DFT results

compound, symmetry, case, functional, average of the 4 shortest interatomic distances from the Al site [Å]
monoclinic Al3PAsSb, Cm, -, r2SCAN, 2.505
monoclinic Al2SeSTe, Cc, -, r2SCAN, 2.420
monoclinic AlCdAgSe3, Cm, -, r2SCAN, 2.421
monoclinic AlZnAgS3, Cm, -, HSE06, 2.275
monoclinic Al2S2Se, Cc, at the lattice parameters of Ga2S2Se, r2SCAN, 2.319
Au2Al2SeS3, Cm, -, HSE06, 2.373
monoclinic AlTlCl2F4, C2/m, -, r2SCAN, 1.764
monoclinic Al2ZnCu2Se5, Cm, -, r2SCAN, 2.413